DFT results

Y8As3Te4Se [R-3m], neutral native yttrium interstitial (Y_i), calculated in a cell of 32 atoms
functional: DFT-PBEsol
DOS within ~0.4 eV of E_F: 0.468 states/eV per atom

Ga2Cu3Mg [P63/mmc]
functional: DFT-HSE06
DOS within ~0.4 eV of E_F: 0.236 states/eV per atom

AlB2-type HfB2, substitutional sodium on the hafnium site (NaHf), 1 out of 8
functional: DFT (LDA)
DOS within ~0.4 eV of E_F: 0.141 states/eV per atom

Cu2SrO3 [Pmmn], substitutional hydrogen on the oxygen site (HO) (6-fold site), 1 out of 24
functional: DFT-PBEsol
DOS within ~0.4 eV of E_F: 0.309 states/eV per atom